compound	space group	method	mean electron effective mass [m_e]
Cs2CdHgCl6	Fm-3m	TPSS	0.20